First-principles data

dimolybdenum carbide (Mo2C) (Pbcn, no. 60), Ti interstitial (Ti_i) by PBEsol on r2SCAN geometries (remark: not checked against measurements) -> solution energy of Ti relative to bulk Ti 4.13 eV
rhodium silicide (RhSi) (Pnma, no. 62), W-for-Si substitution (W_Si), rich limits set by the pure elements or spontaneous vacancies, ignoring other compounds by RPBE on r2SCAN geometries (remark: not checked against measurements) -> heat of solution of bulk tungsten at the Rh-rich limit 1.82 eV, heat of solution of bulk tungsten at the Si-rich limit 3.40 eV